DFT results

We ran HSE06-D3(BJ)//r2SCAN+rVV10 with a CCSD(T) cluster correction on the etch step (*O)3Zr(OH) + HCl(g) → (*O)3ZrCl + H2O(g) (HCl replacing OH; Zr in place of the reacting Si atom) on α-cristobalite SiO2(101) with 4.9 single silanols per nm² (1.63 nm² cell) (remark: r2SCAN+rVV10 missed its lab check on barriers; a higher saddle may lie on the way; the saddle covers only a later part of the step; the saddle covers only part of the step; the saddle may be that of another motion) and found that its energy barrier for the back reaction from the adsorbed product complex is 0.09 eV.